Calculations on the reaction O-W(NtBu)2(NMe2)* + H2O + H2O → O-W(NtBu)2(OH)* + HNMe2 + H2O (co-reactant's ligand exchange; following O-H* + W(NtBu)2(NMe2)2 → O-W(NtBu)2(NMe2)* + HNMe2; the grafted W is bonded to one O of the surface) on α-cristobalite SiO2(101) with 4.9 single silanols per nm² (1.63 nm² cell) with transition-state theory on rev-vdW-DF2//r²SCAN+rVV10 (remark: r2SCAN+rVV10 missed its lab check on barriers; the products lie above the transition state) yield a log10(kf/s⁻¹) at 100 °C starting from the adsorbed pre-reaction complex of 6.9, a log10(kf/s⁻¹) at 200 °C starting from the adsorbed pre-reaction complex of 7.4, a log10(kf/s⁻¹) at 300 °C starting from the adsorbed pre-reaction complex of 7.7 and a log10(kf/s⁻¹) at 400 °C starting from the adsorbed pre-reaction complex of 7.9.
With HSE06-D3(BJ)//r²SCAN+rVV10, we obtain for the reaction O-H* + O-GaMe2* → (O)2GaMe* + CH4 (later ligand exchange; following O-H* + GaMe3 → O-GaMe2* + CH4; the grafted Ga is bonded to two O of the surface) on hydroxylated monoclinic HfO2(001), with 7.6 bridging OH per nm² (1.06 nm² cell) (remark: may be largely strain) a calculated band gap of the thin slab after the reaction step (surface states included, any gas-phase product removed) of 5.71 eV, an energy of the slab's highest occupied state with respect to vacuum after reaction and desorption of any gaseous byproduct of -7.37 eV and a slab LUMO energy relative to vacuum after the reaction step (any gaseous product removed) of -1.65 eV.